Computed values

The Nb–Mg complex (NbHf–MgHf) in monoclinic hafnium oxide (charge 0, spin 1/2, about C1 symmetry, nucleus: Mg with 6 O at 2.10 to 2.23 Å, part of the defect, 2.17 Å from the atom with the most spin) was studied in HSE06 (remark: this charge is never the stable one), where its ²⁵Mg quadrupolar coupling constant C<sub>Q</sub> equals -5.16 MHz, its EFG asymmetry parameter η equals 0.65, its Voronoi atomic spin population ρ equals -0.003 electrons, its atomic s spin population ρ<sub>s</sub> (PAW sphere) equals -0.001 electrons and its local p-channel spin population (PAW-sphere projection) equals -0.001 electrons. Within HSE06, Mg on B's site next to a vacancy of N in h-BN [P63/mmc] (at the measured lattice, charge -1, spin 1/2, about Cs symmetry, nucleus: Mg with 3 N at 1.91 to 2.34 Å, part of the defect, 2.36 Å from the atom with the most spin) is found to have a ²⁵Mg quadrupolar coupling constant C<sub>Q</sub> of 17.8 MHz, an EFG asymmetry parameter η of 0.26, a Voronoi atomic spin population ρ of 0.089 electrons, an atomic s spin population ρ<sub>s</sub> (PAW sphere) of 0.013 electrons, a local p-channel spin population (PAW-sphere projection) of 0.010 electrons and a d-projected spin magnetization within the atom's PAW sphere of 0.002 electrons. Within DD-PBE0 on HSE06 geometries, Os incorporated on the Mg sublattice (OsMg) in B1 magnesium oxide (charge -1, spin 1/2, about D4h symmetry, nucleus: Mg with 6 O at 1.90 to 2.13 Å, 4.33 Å from the atom with the most spin, mean of 2 alike) is found to have a ²⁵Mg quadrupolar coupling constant C<sub>Q</sub> of -13.0 MHz and a Voronoi atomic spin population ρ of 0.010 electrons.